Simulation summary

Within r2SCAN, the (31-1) surface plane of monoclinic C3Ho2Re2 (C2/m) is found to have a workfunction of 3.55 eV.